## unsupported (001) nanosheet comprising 6 cationic layers of orthorhombic Pca21-HfO2, polar axis c, 1×2 cell, with 2 × (OH⁻ added on the positive face and H⁺ added on the negative face), doped with 1 Al for Hf and 1 interstitial H per 52 Å² cell, dopants in the outermost cation layer at the polarization's positive face
LDA on r2SCAN+rVV10 geometries results
remark: not checked against measurements
solution energy (taking up corundum and H2O and giving off monoclinic HfO2): -1.022 eV per Al